DFT results

At the rVV10 level, rhombohedral Ag₂RuBr₆ (R-3, no. 148) shows a minimum optical phonon frequency ω_min at the Γ point (imaginary modes negative) of 29.97 cm⁻¹.
According to DFT (PBEsol), orthorhombic Y₂S₂Se (Immm, no. 71) ([010], [100] shear strain component = +6.75%) has a minimum optical phonon frequency ω_min at the Γ point (imaginary modes negative) of 57.58 cm⁻¹.
According to vdW-DF-cx, B2 RhAl (Pm-3m) (+2% uniaxial strain along [110], other dimensions held) has a minimum optical phonon frequency ω_min at the Γ point (imaginary modes negative) of 267.8 cm⁻¹.
At the DFT (PBEsol) level, tetragonal La₂MgZnN (P4/mmm, no. 123) (at 3 gigapascals) shows a minimum optical phonon frequency ω_min at the Γ point (imaginary modes negative) of 51.39 cm⁻¹.
According to PET-OMAD-S (machine-learned potential), Ca2MoO5 (C2) (at 6 GPa) has a minimum optical phonon frequency ω_min at the Γ point (imaginary modes negative) of 152.4 cm⁻¹.
According to r²SCAN+D3(BJ), SbF3 (Ama2) (at 1 GPa) has a minimum optical phonon frequency ω_min at the Γ point (imaginary modes negative) of 61.71 cm⁻¹.
At the r²SCAN+D3(BJ) level, rhombohedral germanium diselenide (R-3m, no. 166) (remark: doubtful: it relaxed to a cell whose proportions differ from the given one's by over 8%) shows a minimum optical phonon frequency ω_min at the Γ point (imaginary modes negative) of 99.10 cm⁻¹.
According to Tersoff (force field), hexagonal-diamond germanium (P6₃/mmc, no. 194) (biaxially strained by +1.2% in the (11-20) plane) has a minimum optical phonon frequency ω_min at the Γ point (imaginary modes negative) of 110.9 cm⁻¹.
According to rVV10, monoclinic MoSTe (Cm, no. 8) (uniaxially strained by +1.5% along [010]) has a minimum optical phonon frequency ω_min at the Γ point (imaginary modes negative) of 76.00 cm⁻¹.
At the PET-OMAD-S+D3(BJ) (machine-learned potential) level, rhombohedral Ba₂La₄SO₇ (R3m, no. 160) shows a minimum optical phonon frequency ω_min at the Γ point (imaginary modes negative) of -74.71 cm⁻¹.
According to r2SCAN meta-GGA, tetragonal V₇Re (I4/mmm, no. 139) has a minimum optical phonon frequency ω_min at the Γ point (imaginary modes negative) of 144.8 cm⁻¹.
According to HSE06 hybrid DFT, hexagonal YRu (P6₃/mmc, no. 194) has a minimum optical phonon frequency ω_min at the Γ point (imaginary modes negative) of 78.56 cm⁻¹.